3C-SiC (space group F-43m) doped with 3.0×10²¹ cm⁻³ Zn occupying 6.25% of the C sites, without spin-orbit coupling, periodic arrangement of neutral dopant atoms, undoped bulk r2SCAN cell dimensions
functional: LAK on r²SCAN geometries
remark: not checked against measurements; the valence band edge is ill-defined
calculated mean energy of the majority-spin impurity band in the gap (above the valence band edge): 1.19 eV
calculated bottom of the majority-spin impurity band in the gap (above the valence band edge): 0.80 eV
calculated top of the majority-spin impurity band in the gap (above the valence band edge): 1.67 eV
filling of the majority-spin impurity band in the gap: 100 %
share on Zn of the majority-spin impurity band in the gap: 29 %
share on Zn's neighbors of the majority-spin impurity band in the gap: 28 %

AlAs (F-43m) with Ge replacing 1.56% of the As atoms (3.4×10²⁰ cm⁻³), without spin-orbit coupling, periodic arrangement of neutral dopant atoms, undoped bulk r2SCAN cell dimensions
functional: LAK on r²SCAN geometries
remark: not checked against measurements; its carriers are neither clearly free nor bound; the valence band edge is ill-defined
calculated mean energy of the majority-spin impurity band in the gap (above the valence band edge): 0.06 eV
calculated bottom of the majority-spin impurity band in the gap (above the valence band edge): 0.02 eV
calculated top of the majority-spin impurity band in the gap (above the valence band edge): 0.13 eV
filling of the majority-spin impurity band in the gap: 87 %
share on Ge of the majority-spin impurity band in the gap: 16 %
share on Ge's neighbors of the majority-spin impurity band in the gap: 9 %

BP (F-43m) with O on 1.56% of the P sites (6.7×10²⁰ cm⁻³), periodic array of neutral dopants, at the undoped r2SCAN lattice, site symmetry 3m, no spin-orbit coupling
functional: r2SCAN
remark: not checked against measurements
calculated mean energy of the majority-spin impurity band in the gap (above the valence band edge): 0.54 eV
calculated bottom of the majority-spin impurity band in the gap (above the valence band edge): 0.38 eV
calculated top of the majority-spin impurity band in the gap (above the valence band edge): 0.60 eV
filling of the majority-spin impurity band in the gap: 100 %
share on O of the majority-spin impurity band in the gap: 6 %
share on O's neighbors of the majority-spin impurity band in the gap: 41 %

InAlP2 in the P-4m2 structure with 6.25% substitution of In by Ge (6.8×10²⁰ cm⁻³), chemically ordered alloy, periodic neutral impurities, r2SCAN lattice of the undoped host, spin-orbit coupling neglected
functional: r2SCAN
remark: not checked against measurements
calculated mean energy of the majority-spin impurity band in the gap (above the valence band edge): 1.60 eV
calculated bottom of the majority-spin impurity band in the gap (above the valence band edge): 1.43 eV
calculated top of the majority-spin impurity band in the gap (above the valence band edge): 1.67 eV
filling of the majority-spin impurity band in the gap: 97 %
share on Ge of the majority-spin impurity band in the gap: 27 %
share on Ge's neighbors of the majority-spin impurity band in the gap: 41 %